compound, functional, Ru height above the topmost atoms of the clean surface [Å], Ru off-centering distance [Å], minimum Ru–Si interatomic distance [Å], partial charge on Ru from Bader analysis [e], max. host atom displacement [Å]
Ru substituting for one Mo atom at a depth of 2.4 Å in Si-terminated hexagonal MoSi₂(101̄1), rev-vdW-DF2, -2.46, 0.11, 2.46, -0.72, 0.23